Compound & Space group & System & Method & Remark & Quadrupole coupling eQVzz/h of ²⁵Mg [MHz] & Net spin on the atom (in its Voronoi cell) [electrons] \\
\hline
MgO & Fm-3m & B on Mg's site next to N on O's site, charge +1, spin 1/2, about Cs symmetry, nucleus: Mg with 5 O at 2.04 to 2.13 Å and 1 N at 2.25 Å, 2.25 Å from the atom with the most spin, mean of 2 alike & r2SCAN on HSE06 geometries & this charge is never the stable one & 3.74 & 0.006 \\